| Compound | Case | Functional | Remark | Result |
|---|---|---|---|---|
| NiSi(010) (clean surface, Pnma indexing, b = shortest axis) | surface Ni atom (bonded to 4 Si, and to C and Al of the adsorbate; 0.2 Å above the adsorbate-free surface's top heavy atom) beside reacted AlEt3 (split into C4H10Al (on Ni) and C2H5 (on Si)), adsorbate coverage of 0.89 per nm² | r²SCAN ΔSCF on r²SCAN+rVV10 geometries | its lab check passed, but had no case like this; the thin slab distorts; the surface is metastable, as it has a lower form; its calibration, in a metal, may not carry over; other products may be lower | binding energy of the Ni 2p3/2 photoemission line (zero at the Fermi level, calibrated using one measured line) 853.21 eV |
| clean NiAl(110) | surface Ni atom (bonded to 6 Al and 4 Ni, and to Al of the adsorbate; 0.2 Å below the adsorbate-free surface's top heavy atom; one of 2 alike) beside intact adsorbed AlMe3, adsorbate coverage of 1.08 per nm² | PBEsol ΔSCF on r²SCAN+rVV10 geometries | its lab check passed, but had no case like this | binding energy of the Ni 2p3/2 photoemission line (zero at the Fermi level, calibrated using one measured line) 852.56 eV; Ni 2p3/2 binding energy shift relative to the substrate peak -0.31 eV |